Simulation summary

DFT-r2SCAN gives an O atom (bonded to 1 In and 2 Ga; 3.81 Å from the defect) at an O vacancy holding one H (charge +1; as H on metal; the missing O was bonded to 1 In, 1 Ga and 1 Zn; nearest metals Zn at 1.8 Å, In at 2.2 Å, Ga at 2.7 Å, Zn at 3.3 Å and Zn at 3.7 Å) in a-In–Ga–Zn–O with cation ratio In:Ga:Zn = 1:3:2 (remark: not checked against measurements; a learned potential made the glass; without the cell's charged background, about 0.2 eV higher per unit of positive charge; with the core hole its sign may differ) an initial-state ΔBE(O 1s) vs. the O mean in the defect-free film of -0.21 eV and an O 1s binding energy shift in the initial-state approximation, relative to the same atom without the defect of -0.02 eV. DFT-r2SCAN gives an O atom (bonded to 2 In and 2 Zn; 3.08 Å from the defect) at interstitial H (charge -1; as H on metal; nearest metals In at 1.9 Å, Zn at 1.9 Å, Zn at 3.0 Å, In at 3.1 Å and In at 3.3 Å) in amorphous In-Ga-Zn oxide (In:Ga:Zn = 5:1:6) (remark: not checked against measurements; a learned potential made the glass; usually not the lowest form at this charge; without the cell's charged background, about 0.2 eV higher per unit of positive charge; with the core hole its sign may differ) an initial-state ΔBE(O 1s) vs. the O mean in the defect-free film of 0.05 eV and an O 1s binding energy shift in the initial-state approximation, relative to the same atom without the defect of 0.02 eV. DFT-r2SCAN predicts that an O atom (bonded to 1 Ga and 2 Zn; 3.88 Å from the defect) at an O vacancy holding one H (charge -1; as H on metal; the missing O was bonded to 1 In and 3 Zn; nearest metals In at 1.4 Å, Zn at 2.2 Å, Zn at 2.4 Å, Zn at 3.0 Å and In at 3.2 Å) in a-InGaZnO₄ (remark: not checked against measurements; a learned potential made the glass; metals trap two of the electrons, and in HSE06 such forms are almost never as stable as charge +1; includes a lasting rearrangement of the glass; without the cell's charged background, about 0.2 eV higher per unit of positive charge; with the core hole its sign may differ) has an initial-state ΔBE(O 1s) vs. the O mean in the defect-free film of -0.51 eV and an O 1s binding energy shift in the initial-state approximation, relative to the same atom without the defect of -0.23 eV. DFT-r2SCAN gives an O atom (of a hydroxyl; neighbours Ga at 1.91 Å (which has 4 O), Ga at 2.02 Å (4 O); H at 0.975 Å; 0.97 Å from the defect) at an O vacancy holding two H (charge +2; as one H on metal and a hydroxyl; the missing O was bonded to 3 Ga; nearest metals Ga at 1.6 Å, Ga at 2.0 Å, Ga at 2.7 Å, Ga at 3.4 Å and Ga at 3.4 Å) in a-Ga-Zn-O (cation ratio Ga:Zn = 2:1) (remark: not checked against measurements; a learned potential made the glass; includes a lasting rearrangement of the glass; without the cell's charged background, about 0.2 eV higher per unit of positive charge; with the core hole its sign may differ) an initial-state ΔBE(O 1s) vs. the O mean in the defect-free film of 1.08 eV and an O 1s binding energy shift in the initial-state approximation, relative to the same atom without the defect of 0.46 eV. DFT-r2SCAN predicts that an O atom (bonded to 2 In and 1 Ga; 3.89 Å from the defect) at interstitial H (charge -1; as H on metal; nearest metals Ga at 1.5 Å, Ga at 1.9 Å, Ga at 3.1 Å, Ga at 3.6 Å and In at 3.8 Å) in amorphous In-Ga-Zn oxide (In:Ga:Zn = 2:3:1) (remark: not checked against measurements; a learned potential made the glass; usually not the lowest form at this charge; includes a lasting rearrangement of the glass; without the cell's charged background, about 0.2 eV higher per unit of positive charge; with the core hole its sign may differ) has an initial-state ΔBE(O 1s) vs. the O mean in the defect-free film of -0.28 eV and an O 1s binding energy shift in the initial-state approximation, relative to the same atom without the defect of -0.05 eV. DFT-r2SCAN gives an O atom (bonded to 3 In and 1 Zn; 3.87 Å from the defect) at interstitial H (charge +1; as a hydroxyl; nearest metals In at 2.6 Å, In at 2.6 Å, Zn at 2.7 Å, Zn at 2.8 Å and Zn at 3.0 Å) in amorphous In-Zn oxide (In:Zn = 2:1) (remark: not checked against measurements; a learned potential made the glass; includes a lasting rearrangement of the glass; without the cell's charged background, about 0.2 eV higher per unit of positive charge; with the core hole its sign may differ) an initial-state ΔBE(O 1s) vs. the O mean in the defect-free film of 0.04 eV and an O 1s binding energy shift in the initial-state approximation, relative to the same atom without the defect of -0.02 eV. DFT-r2SCAN predicts that an O atom (bonded to 2 In and 2 Zn; 3.52 Å from the defect) at interstitial H (charge -1; as H on metal; nearest metals In at 2.0 Å, In at 2.0 Å, Zn at 2.8 Å, In at 2.9 Å and In at 3.8 Å) in a-In-Zn-O (cation ratio In:Zn = 1:1) (remark: not checked against measurements; a learned potential made the glass; usually not the lowest form at this charge; without the cell's charged background, about 0.2 eV higher per unit of positive charge; with the core hole its sign may differ) has an initial-state ΔBE(O 1s) vs. the O mean in the defect-free film of 0.00 eV and an O 1s binding energy shift in the initial-state approximation, relative to the same atom without the defect of 0.04 eV. DFT-r2SCAN gives an O atom (bonded to 2 In, 1 Ga and 1 Zn; 3.51 Å from the defect) at an O vacancy (charge 0; the missing O was bonded to 3 In and 1 Zn; nearest metals Zn at 1.7 Å, In at 1.8 Å, In at 2.2 Å, In at 2.6 Å and Zn at 3.5 Å) in a-In–Ga–Zn–O with cation ratio In:Ga:Zn = 2:1:1 (remark: not checked against measurements; a learned potential made the glass; with the core hole its sign may differ) an initial-state ΔBE(O 1s) vs. the O mean in the defect-free film of 0.31 eV and an O 1s binding energy shift in the initial-state approximation, relative to the same atom without the defect of 0.07 eV. DFT-r2SCAN predicts that an O atom (bonded to 1 In, 2 Ga and 1 Zn; 2.56 Å from the defect) at interstitial H (charge +1; as a hydroxyl; nearest metals Ga at 2.3 Å, Ga at 2.3 Å, Zn at 2.4 Å, Zn at 2.5 Å and In at 2.6 Å) in a-In–Ga–Zn–O with cation ratio In:Ga:Zn = 2:2:1 (remark: not checked against measurements; a learned potential made the glass; includes a lasting rearrangement of the glass; without the cell's charged background, about 0.2 eV higher per unit of positive charge; with the core hole its sign may differ) has an initial-state ΔBE(O 1s) vs. the O mean in the defect-free film of 0.09 eV and an O 1s binding energy shift in the initial-state approximation, relative to the same atom without the defect of -0.08 eV. DFT-r2SCAN predicts that an O atom (bonded to 1 Ga and 3 Zn; 2.89 Å from the defect) at an O vacancy holding two H (charge +2; as one H on metal and a hydroxyl; the missing O was bonded to 1 In, 1 Ga and 1 Zn; nearest metals Ga at 2.1 Å, Zn at 2.5 Å, In at 2.7 Å, Zn at 3.3 Å and Ga at 3.5 Å) in a-In–Ga–Zn–O with cation ratio In:Ga:Zn = 1:3:6 (remark: not checked against measurements; a learned potential made the glass; without the cell's charged background, about 0.2 eV higher per unit of positive charge; with the core hole its sign may differ) has an initial-state ΔBE(O 1s) vs. the O mean in the defect-free film of 0.38 eV and an O 1s binding energy shift in the initial-state approximation, relative to the same atom without the defect of 0.02 eV. DFT-r2SCAN gives an O atom (bonded to 3 In and 1 Ga; 3.30 Å from the defect) at an O vacancy holding one H (charge +1; as H on metal; the missing O was bonded to 1 In, 1 Ga and 2 Zn; nearest metals Zn at 2.0 Å, Zn at 2.0 Å, In at 2.5 Å, Ga at 2.9 Å and Ga at 3.2 Å) in amorphous In-Ga-Zn oxide (In:Ga:Zn = 3:1:2) (remark: not checked against measurements; a learned potential made the glass; without the cell's charged background, about 0.2 eV higher per unit of positive charge; with the core hole its sign may differ) an initial-state ΔBE(O 1s) vs. the O mean in the defect-free film of 0.27 eV and an O 1s binding energy shift in the initial-state approximation, relative to the same atom without the defect of -0.05 eV. DFT-r2SCAN gives an O atom (bonded to 4 Zn; 3.45 Å from the defect) at an O vacancy (charge +2; the missing O was bonded to 4 Zn; nearest metals Zn at 2.3 Å, Zn at 2.7 Å, Zn at 2.8 Å, Zn at 3.4 Å and Zn at 3.7 Å) in amorphous Ga-Zn oxide (Ga:Zn = 1:5) (remark: not checked against measurements; a learned potential made the glass; without the cell's charged background, about 0.2 eV higher per unit of positive charge; with the core hole its sign may differ) an initial-state ΔBE(O 1s) vs. the O mean in the defect-free film of -0.11 eV and an O 1s binding energy shift in the initial-state approximation, relative to the same atom without the defect of 0.24 eV. DFT-r2SCAN gives an O atom (bonded to 1 In, 1 Ga and 2 Zn; to 2 In and 2 Zn without the defect; 2.63 Å from the defect) at interstitial H (charge -1; as a hydroxyl; nearest metals Ga at 2.5 Å, In at 2.5 Å, In at 2.6 Å, In at 2.7 Å and Zn at 2.8 Å) in amorphous In-Ga-Zn oxide (In:Ga:Zn = 1:1:4) (remark: not checked against measurements; a learned potential made the glass; it may ionize in a larger cell; metals trap two of the electrons, and in HSE06 such forms are almost never as stable as charge +1; includes a lasting rearrangement of the glass; without the cell's charged background, about 0.2 eV higher per unit of positive charge; with the core hole its sign may differ) an initial-state ΔBE(O 1s) vs. the O mean in the defect-free film of -0.24 eV and an O 1s binding energy shift in the initial-state approximation, relative to the same atom without the defect of -0.36 eV. DFT-r2SCAN gives an O atom (bonded to 1 In, 1 Ga and 2 Zn; 3.16 Å from the defect) at an O vacancy (charge 0; the missing O was bonded to 1 In, 1 Ga and 2 Zn; nearest metals Ga at 1.7 Å, Zn at 1.9 Å, Zn at 2.0 Å, In at 2.9 Å and Ga at 3.2 Å) in a-In–Ga–Zn–O with cation ratio In:Ga:Zn = 4:2:3 (remark: not checked against measurements; a learned potential made the glass; with the core hole its sign may differ) an initial-state ΔBE(O 1s) vs. the O mean in the defect-free film of -0.15 eV and an O 1s binding energy shift in the initial-state approximation, relative to the same atom without the defect of -0.04 eV. DFT-r2SCAN gives an O atom (bonded to 1 Ga and 3 Zn; 2.91 Å from the defect) at interstitial H (charge -1; as a hydroxyl; nearest metals Zn at 2.3 Å, Ga at 2.5 Å, Ga at 2.5 Å, Zn at 2.6 Å and Zn at 2.8 Å) in amorphous In-Ga-Zn oxide (In:Ga:Zn = 2:1:2) (remark: not checked against measurements; a learned potential made the glass; metals trap two of the electrons, and in HSE06 such forms are almost never as stable as charge +1; without the cell's charged background, about 0.2 eV higher per unit of positive charge; with the core hole its sign may differ) an initial-state ΔBE(O 1s) vs. the O mean in the defect-free film of 0.04 eV and an O 1s binding energy shift in the initial-state approximation, relative to the same atom without the defect of -0.20 eV. DFT-r2SCAN predicts that an O atom (neighbours Ga at 1.82 Å (which has 4 O), Ga at 1.83 Å (4 O), Ga at 2.19 Å (5 O); 2.4 Å from the defect) at interstitial H (charge -1; as H on metal; nearest metals Ga at 1.6 Å, Ga at 2.2 Å, Ga at 3.0 Å, Zn at 3.1 Å and Zn at 3.3 Å) in a-Ga-Zn-O (cation ratio Ga:Zn = 1:1) (remark: not checked against measurements; a learned potential made the glass; usually not the lowest form at this charge; without the cell's charged background, about 0.2 eV higher per unit of positive charge; with the core hole its sign may differ) has an initial-state ΔBE(O 1s) vs. the O mean in the defect-free film of -0.21 eV and an O 1s binding energy shift in the initial-state approximation, relative to the same atom without the defect of -1.08 eV. DFT-r2SCAN gives an O atom (bonded to 2 In and 2 Zn; 3.96 Å from the defect) at interstitial H (charge -1; as a hydroxyl; nearest metals Zn at 2.4 Å, In at 2.6 Å, Zn at 2.6 Å, In at 2.7 Å and Zn at 2.9 Å) in amorphous In-Ga-Zn oxide (In:Ga:Zn = 5:1:3) (remark: not checked against measurements; a learned potential made the glass; it may ionize in a larger cell; metals trap two of the electrons, and in HSE06 such forms are almost never as stable as charge +1; includes a lasting rearrangement of the glass; without the cell's charged background, about 0.2 eV higher per unit of positive charge; with the core hole its sign may differ) an initial-state ΔBE(O 1s) vs. the O mean in the defect-free film of -0.24 eV and an O 1s binding energy shift in the initial-state approximation, relative to the same atom without the defect of -0.49 eV. DFT-r2SCAN predicts that an O atom (bonded to 3 Ga; 3.05 Å from the defect) at interstitial H (charge -1; as a hydroxyl; nearest metals Ga at 2.5 Å, Ga at 2.5 Å, Ga at 2.5 Å, In at 2.5 Å and Ga at 3.1 Å) in amorphous In-Ga oxide (In:Ga = 1:1) (remark: not checked against measurements; a learned potential made the glass; metals trap two of the electrons, and in HSE06 such forms are almost never as stable as charge +1; includes a lasting rearrangement of the glass; without the cell's charged background, about 0.2 eV higher per unit of positive charge; with the core hole its sign may differ) has an initial-state ΔBE(O 1s) vs. the O mean in the defect-free film of -0.47 eV and an O 1s binding energy shift in the initial-state approximation, relative to the same atom without the defect of -0.84 eV. DFT-r2SCAN gives an O atom (bonded to 3 Ga; 3.87 Å from the defect) at an O vacancy holding one H (charge -1; as H on metal; the missing O was bonded to 3 Ga; nearest metals In at 1.6 Å, Zn at 1.7 Å, In at 2.6 Å, Ga at 2.7 Å and Zn at 3.9 Å) in a-In–Ga–Zn–O with cation ratio In:Ga:Zn = 1:2:1 (remark: not checked against measurements; a learned potential made the glass; metals trap two of the electrons, and in HSE06 such forms are almost never as stable as charge +1; without the cell's charged background, about 0.2 eV higher per unit of positive charge; with the core hole its sign may differ) an initial-state ΔBE(O 1s) vs. the O mean in the defect-free film of 0.54 eV and an O 1s binding energy shift in the initial-state approximation, relative to the same atom without the defect of 0.28 eV. DFT-r2SCAN predicts that an O atom (bonded to 2 In, 1 Ga and 1 Zn; 3.64 Å from the defect) at interstitial H (charge -1; as H on metal; nearest metals Zn at 1.8 Å, In at 1.9 Å, Zn at 2.9 Å, Ga at 3.0 Å and Zn at 3.2 Å) in a-In–Ga–Zn–O with cation ratio In:Ga:Zn = 1:1:2 (remark: not checked against measurements; a learned potential made the glass; usually not the lowest form at this charge; without the cell's charged background, about 0.2 eV higher per unit of positive charge; with the core hole its sign may differ) has an initial-state ΔBE(O 1s) vs. the O mean in the defect-free film of -0.41 eV and an O 1s binding energy shift in the initial-state approximation, relative to the same atom without the defect of -0.09 eV. DFT-r2SCAN gives an O atom (bonded to 1 In and 2 Ga; to 2 Ga without the defect; 3.91 Å from the defect) at an O vacancy (charge +2; the missing O was bonded to 4 In; nearest metals In at 2.4 Å, In at 2.6 Å, In at 2.6 Å, In at 2.7 Å and Ga at 3.8 Å) in amorphous In-Ga-Zn oxide (In:Ga:Zn = 3:2:1) (remark: not checked against measurements; a learned potential made the glass; without the cell's charged background, about 0.2 eV higher per unit of positive charge; with the core hole its sign may differ) an initial-state ΔBE(O 1s) vs. the O mean in the defect-free film of -0.20 eV and an O 1s binding energy shift in the initial-state approximation, relative to the same atom without the defect of -0.19 eV. DFT-r2SCAN gives an O atom (bonded to 4 In; 3.79 Å from the defect) (the lower in shift of 2 such) at an O vacancy holding two H (charge 0; as two H on metals; the missing O was bonded to 4 In; nearest metals In at 2.0 Å, In at 2.2 Å, In at 2.3 Å, In at 2.6 Å and In at 3.7 Å) in a-In₂O₃ (remark: not checked against measurements; a learned potential made the glass; with the core hole its sign may differ) an initial-state ΔBE(O 1s) vs. the O mean in the defect-free film of 0.16 eV and an O 1s binding energy shift in the initial-state approximation, relative to the same atom without the defect of 0.03 eV. DFT-r2SCAN gives an O atom (bonded to 1 In and 2 Zn; to 1 In and 3 Zn without the defect; 3.54 Å from the defect) at interstitial H (charge -1; as a hydroxyl; nearest metals Zn at 2.4 Å, Zn at 2.5 Å, Zn at 2.6 Å, Zn at 2.6 Å and Zn at 2.7 Å) in a-In-Zn-O (cation ratio In:Zn = 1:3) (remark: not checked against measurements; a learned potential made the glass; it may ionize in a larger cell; metals trap two of the electrons, and in HSE06 such forms are almost never as stable as charge +1; without the cell's charged background, about 0.2 eV higher per unit of positive charge; with the core hole its sign may differ) an initial-state ΔBE(O 1s) vs. the O mean in the defect-free film of -0.06 eV and an O 1s binding energy shift in the initial-state approximation, relative to the same atom without the defect of -0.32 eV. DFT-r2SCAN gives an O atom (bonded to 1 In and 2 Ga; 3.72 Å from the defect) at interstitial H (charge -1; as a hydroxyl; nearest metals Ga at 2.4 Å, In at 2.6 Å, In at 2.6 Å, Ga at 2.8 Å and In at 2.9 Å) in a-In-Ga-O (cation ratio In:Ga = 2:1) (remark: not checked against measurements; a learned potential made the glass; metals trap two of the electrons, and in HSE06 such forms are almost never as stable as charge +1; without the cell's charged background, about 0.2 eV higher per unit of positive charge; with the core hole its sign may differ) an initial-state ΔBE(O 1s) vs. the O mean in the defect-free film of 0.46 eV and an O 1s binding energy shift in the initial-state approximation, relative to the same atom without the defect of 0.25 eV.